{"compound": "NiCoRuGe6", "space_group": "P3m1", "method": "SevenNet-0 (machine-learned potential)", "elastic stiffness c44 [GPa]": 5.93}
{"compound": "W3Ta", "space_group": "R-3m", "method": "EAM (force field)", "remark": "doubtful: it relaxed to a cell whose proportions differ from the given one's by over 8%", "elastic stiffness c44 [GPa]": 42.60}
{"compound": "Hg2SSe", "space_group": "P-4m2", "system": "at the lattice parameters of Cd2SSe", "method": "CHGNet 0.3.0 (machine-learned potential)", "elastic stiffness c44 [GPa]": 12.85, "VRH Poisson's ratio": 0.436, "longitudinal sound speed in the polycrystalline material [km/s]": 2.857, "vt (polycrystal) [km/s]": 0.962, "Debye temperature from elastic constants [K]": 107.4}
{"compound": "RuBiLaScO6", "space_group": "R3", "method": "CHGNet 0.3.0 (machine-learned potential)", "elastic stiffness c44 [GPa]": 34.35, "VRH Poisson's ratio": 0.384, "longitudinal sound speed in the polycrystalline material [km/s]": 4.515, "vt (polycrystal) [km/s]": 1.960, "Debye temperature from elastic constants [K]": 278.2}